DFT results

Within r2SCAN+rVV10, MgCdSe2 [P3m1] (at 300 K) is found to have a κ_ph of 7.6 W m⁻¹ K⁻¹, an isotopically pure lattice thermal conductivity of 7.8 W m⁻¹ K⁻¹, a κ_L at 100 nm grain size of 4.1 W m⁻¹ K⁻¹, a lattice thermal diffusivity of 5.3 mm²/s, an isochoric volumetric heat capacity of 1.43 MJ/(m³ K) and a heat-capacity-weighted relative anharmonic linewidth (% of phonon frequency) of 1.4.
Within r2SCAN, SnGe₃O₈ [Immm] (at 300 K) is found to have a κ_ph of 23 W m⁻¹ K⁻¹, an isotopically pure lattice thermal conductivity of 24 W m⁻¹ K⁻¹, a κ_L at 100 nm grain size of 13 W m⁻¹ K⁻¹, a lattice thermal diffusivity of 7.8 mm²/s, an isochoric volumetric heat capacity of 2.90 MJ/(m³ K) and a heat-capacity-weighted relative anharmonic linewidth (% of phonon frequency) of 1.1.
Dy3CuSiS7 [P63] (at 300 K) was studied in r2SCAN, where its lattice thermal conductivity along the a axis equals 1.9 W m⁻¹ K⁻¹, its lattice contribution to the b-axis thermal conductivity equals 1.9 W m⁻¹ K⁻¹ and its lattice thermal conductivity along [001] equals 2.4 W m⁻¹ K⁻¹.
rhombohedral B₄C [R3̄m] (at 300 K) was studied in r2SCAN, where its lattice thermal conductivity along the a axis equals 170 W m⁻¹ K⁻¹, its lattice contribution to the b-axis thermal conductivity equals 170 W m⁻¹ K⁻¹ and its lattice thermal conductivity along [001] equals 180 W m⁻¹ K⁻¹. Experimentally, B4C (R-3m) has a thermal conductivity of 27.63 W/(m K) and a thermal conductivity of 28.8 W/(m K) (ceramic, 298 K).